{"formula": "bare (-111) surface of monoclinic HfO2", "case": "F atom (in F5Mo; bonded to Mo, and to 2 Hf of the surface) of the adsorbed product of the step MoF6 → MoF5* + F*, coverage 0.76 per nm²", "xc": "PBEsol ΔSCF on r²SCAN+rVV10 geometries", "remark": "not checked against measurements; the product may have lower forms", "F 1s binding energy minus that of F bonded to Mo in gaseous MoF6 [eV]": -2.91}
{"formula": "low quartz (SiO2)", "case": "N_O-F_i complex, charge 0, atom: F with 1 N at 1.45 Å, part of the defect", "xc": "r²SCAN ΔSCF", "remark": "such values missed their lab check, which had only other elements", "F 1s XPS chemical shift vs. F on the O site (q = +1) [eV]": -3.95, "initial-state contribution to the F 1s core-level shift relative to substitutional F on the O site in charge state +1 [eV]": -3.11, "final-state contribution to the F 1s core-level shift relative to F on the O site in charge state +1 [eV]": -0.84}